Compound; Space group; Functional; Elastic constant C44 [GPa]; Poisson's ratio (Hill average); Longitudinal speed of sound in a polycrystal [km/s]; Transverse speed of sound in a polycrystal [km/s]; Elastic Debye temperature [K]
Al3CoNb3Ge2; #189; MACE-MPA-0 (machine-learned potential); 102.9; 0.352; 6.465; 3.093; 416.7
AgTlTe; #187; PET-MAD-S 1.6 (machine-learned potential); 9.39; 0.334; 2.354; 1.177; 124.8
MoVC2; #160; SevenNet-0 (machine-learned potential); 96.54; 0.389; 7.500; 3.196; 502.0
Cd4S2SeTe; #121; Stillinger-Weber (force field); 36.32; 0.256; 4.216; 2.416; 264.2